First-principles data

K2AuSb (Cmcm) by DFT-PBEsol => elastic Debye temperature 137.2 K
ordered Ga0.5Al0.5As (Pmn2_1) by DFT (LDA) => volume 22 Å³/atom
CdSnSeTe (R-3m) by PET-OMat-S (machine-learned potential) => bulk modulus 46 GPa
In3GaP4 (Pm) by DFT-r2SCAN => lattice constant a 6.723 Å, lattice constant b 4.080 Å, lattice constant c 7.091 Å, density 4.594 g/cm³, mean distance to the nearest neighbour 2.462 Å, β of the conventional cell 90.01 °